At the r2SCAN level, KTaSe3 (space group Pnma) (elements: metals) shows a formation energy E<sub>f</sub> of the most favorable swap defect between two different elements of 3.18 eV.
According to DD-RSH-CAM with spin-orbit coupling, orthorhombic ZrPbO<sub>3</sub> (space group Pnma, no. 62) has a theoretical energy by which the lowest direct gap exceeds the band gap with the DD-RSH-CAM functional of 0.03 eV.